Simulation summary

NiAs-type CrTe by PBEsol => near-Fermi-level density of states (DOS, window half-width ≈ 0.2 eV) 0.545 states/eV per atom, spin polarization P close to the Fermi level 45.61 %, maximum site-projected spin moment 3.707 μ_B [experiment: ordered moment = 2.45 μB (NiAs type, for Cr)]
ScNbVMo (Pm, no. 6), uniaxially strained by +1.5% along [100] by PBE => near-Fermi-level density of states (DOS, window half-width ≈ 0.2 eV) 1.309 states/eV per atom, average Fermi velocity 2.748 10⁵ m/s, strain energy 1.043 meV atom⁻¹, uniaxial stress (tension positive) 1.148 GPa
Ti₂CoCu (P4/mmm, no. 123), uniaxially strained by -1% along [100] by PBE => near-Fermi-level density of states (DOS, window half-width ≈ 0.2 eV) 1.149 states/eV per atom, average Fermi velocity 2.793 10⁵ m/s
Ca₆BiSiN₂ (Fm-3m, no. 225) by r²SCAN => near-Fermi-level density of states (DOS, window half-width ≈ 0.2 eV) 0.487 states/eV per atom
TaWN₂ (Pmm2, no. 25), +2% biaxial strain parallel to (010) by PBE => near-Fermi-level density of states (DOS, window half-width ≈ 0.2 eV) 0.429 states/eV per atom, average Fermi velocity 4.817 10⁵ m/s, strain energy 19.31 meV atom⁻¹, average in-plane stress (tensile positive) 14.30 GPa
SnPbZrNbO6 (Imm2), +3% uniaxial strain along [100] by r²SCAN => near-Fermi-level density of states (DOS, window half-width ≈ 0.2 eV) 0.245 states/eV per atom, strain energy 3.930 meV atom⁻¹, uniaxial stress (tension positive) 2.953 GPa
Mo (P6₃/mmc, no. 194) by PBEsol => near-Fermi-level density of states (DOS, window half-width ≈ 0.2 eV) 1.279 states/eV per atom, average Fermi velocity 5.266 10⁵ m/s
TaVRu₂ (P4/mmm, no. 123) by LDA => near-Fermi-level density of states (DOS, window half-width ≈ 0.2 eV) 0.985 states/eV per atom, average Fermi velocity 3.429 10⁵ m/s
Mn₂SnS₄ (Cmmm, no. 65), +1.2% biaxial strain parallel to (001) by PBEsol (remark: doubtful) => near-Fermi-level density of states (DOS, window half-width ≈ 0.2 eV) 0.087 states/eV per atom
HfPtSe₄ (P-3m1, no. 164) by LDA => near-Fermi-level density of states (DOS, window half-width ≈ 0.2 eV) 0.162 states/eV per atom
PdPtSi (P-62m) by PBE => near-Fermi-level density of states (DOS, window half-width ≈ 0.2 eV) 0.182 states/eV per atom
BaCoOSe (Cmcm, no. 63), +2.4% biaxial strain parallel to (001) by PBE => near-Fermi-level density of states (DOS, window half-width ≈ 0.2 eV) 0.506 states/eV per atom, spin polarization P close to the Fermi level -84.60 %, maximum site-projected spin moment 2.175 μ_B
ZrTaC₂ (P4/mmm, no. 123) by PBE => near-Fermi-level density of states (DOS, window half-width ≈ 0.2 eV) 0.287 states/eV per atom, average Fermi velocity 7.471 10⁵ m/s
PtInSn (F-43m), +2.4% uniaxial strain along [001] by PBEsol => near-Fermi-level density of states (DOS, window half-width ≈ 0.2 eV) 0.318 states/eV per atom, average Fermi velocity 10.31 10⁵ m/s, strain energy 3.648 meV atom⁻¹, uniaxial stress (tension positive) 2.213 GPa
Au (Fm-3m) by revTPSS => near-Fermi-level density of states (DOS, window half-width ≈ 0.2 eV) 0.279 states/eV per atom, average Fermi velocity 13.57 10⁵ m/s
Sn₃Se₄Te₂ (P-3m1, no. 164), (0001) in-plane biaxial strain of +2%, no out-of-plane cell relaxation by PBEsol+D3(BJ) (remark: doubtful: the k-mesh, or the interpolation on it, may be too coarse) => near-Fermi-level density of states (DOS, window half-width ≈ 0.2 eV) 0.266 states/eV per atom